DFT results

Ti3SiC2 [P63/mmc], Cu migration by the interstitial mechanism
functional: RPBE on r²SCAN geometries
remark: not checked against measurements
migration barrier within the (001) plane: 0.35 eV
upper-bound activation energy for migration in three dimensions: 6.42 eV
solution energy at the highest saddle point, relative to bulk Cu: 1.13 eV

Pt2Al3 [P-3m1], Pt on Al's site paired with one Al vacancy
functional: DFT (r2SCAN)
remark: this method missed its lab check on diffusion in compounds; its lowest form is 2 × Al vacancy plus Pt interstitial; a lower path may exist
activation energy for migration along [001]: 1.46 eV
c-axis diffusion activation energy Q, E_f + E_m, stoichiometric composition at 300 °C: 5.55 eV
E_sp − E_unrec (∥ c), saddle point minus unreconstructed defect: 1.14 eV

trigonal Ta2C [P-3m1, trigonal], vacancy-mediated Ag diffusion, substitutional on the Ta site, paired with V_Ta
functional: RPBE on r²SCAN geometries
remark: not checked against measurements; activation energies built on it missed their lab check
migration barrier within the (001) plane: 3.33 eV
upper-bound activation energy for migration in three dimensions: 4.58 eV
E_saddle,max (solute hops) − E_min (solute–vacancy pair): 2.17 eV

c-BN, vacancy-assisted diffusion of substitutional In on B sites, path: the lowest for long-range travel, charge -3
functional: hybrid DFT (HSE06)
remark: not checked against measurements
E_m: 3.44 eV

TiAlN2 [I41/amd], W migration by the interstitial mechanism, an ordered alloy
functional: PBEsol on r²SCAN geometries
remark: not checked against measurements
E_m along [100]: 2.30 eV
solution energy at the highest saddle point, relative to bulk W: 12.37 eV
relative energy of the true interstitial configuration, referenced to the most stable configuration with the atom on a host site: 1.86 eV
direct interstitial hopping barrier (no intermediate substitutional configuration): 1.25 eV

hexagonal Pd2Si [P-62m, hexagonal], native Si interstitial (Si_i)
functional: DFT (PBEsol)
remark: the same calculation in r2SCAN missed its lab check on diffusion in compounds; the crystal distorts easily, so it may depend on the cell
activation energy for migration along [001]: 0.00 eV
c-axis diffusion activation energy Q, E_f + E_m, stoichiometric composition at 300 °C: 0.75 eV

surface Ti vacancy on Si/Ti-terminated TiSi(001) (FeB structure), most stable termination, unreconstructed
functional: RPBE
remark: the same calculation in r2SCAN missed its lab check on pure metals' adatoms; uses lower magnetic states in which it wasn't relaxed; this ideal face wouldn't be stable in equilibrium
E_m (∥ [010]): 1.64 eV
activation energy for diffusion along [010] (formation + migration), stoichiometric crystal at 300 °C: 2.42 eV

tetragonal TiAl3 [I4/mmm, tetragonal], vacancy-mediated Fe diffusion, substitutional on the Al site, paired with V_Al
functional: RPBE on r²SCAN geometries
remark: not checked against measurements; an upper bound; activation energies built on it missed their lab check
migration barrier within the (001) plane: 0.86 eV
upper-bound activation energy for migration in three dimensions: 1.16 eV
E_saddle,max (solute hops) − E_min (solute–vacancy pair): 0.86 eV

zinc-blende SiGe, F_i diffusion, an ordered alloy, path: the lowest for long-range travel, charge -1
functional: DFT (r2SCAN)
remark: not checked against measurements
E_m: 0.91 eV
migration volume (positive if pressure raises the barrier): 1.1 Å³
dE_m/dε for in-plane biaxial strain, (001) plane (ε > 0 in tension, min. over orientations): -75 meV/%
maximum ∂E_m/∂ε_biax over orientations, (001) plane, tensile strain positive: 26 meV/%
minimum strain derivative of the migration barrier over orientations, uniaxial stress along [110] (tensile strain positive): -104 meV/%
maximum strain derivative of the migration barrier over orientations, uniaxial stress along [110] (tensile strain positive): 33 meV/%

cubic TiN [Fm-3m, cubic], Mn_i diffusion
functional: RPBE on r²SCAN geometries
remark: not checked against measurements
E_m (3D): 0.72 eV
solution energy at the highest saddle point, relative to bulk Mn: 7.20 eV

cubic C [Fd-3m, cubic], vacancy-assisted diffusion of substitutional Ga on C sites, path: the lowest for long-range travel, charge -2
functional: DFT (r2SCAN)
remark: depends on the cell's size
E_m: 8.15 eV

Ru vacancy diffusion along the Σ3(112)[1-10] symmetric tilt grain boundary in CsCl-type RuAl
functional: DFT (r2SCAN)
remark: not checked against measurements
activation energy for migration along [1-10]: 1.85 eV
activation energy for migration along [11-1]: 2.50 eV
excess migration barrier over bulk for the easiest direction: -0.25 eV
migration barrier in the easiest direction minus the bulk's, plus the segregation energy: -0.42 eV